Simulation summary

formula  system  method  remark  stable charge state at the VBM of GaN [e]  q(EF = E_CBM), GaN [e]
an O vacancy with added H and F near the interface of Al2O3 on GaN(0001)  0.8 Å into the amorphous Al2O3 from interface 1, the Ga face, (0001), of GaN against Al2O3  r2SCAN  one site in one model; shallow levels aren't counted  2  0.00